Calculated properties

Compound, Space group, Functional, Remark, Mixing enthalpy with respect to C2 CdSnGe2O7 and C2 CdSnSi2O7 [meV/atom]
CdSnSiGeO7, No. 1, HSE03, doubtful: it includes the strain energy of another functional's geometry, 1.565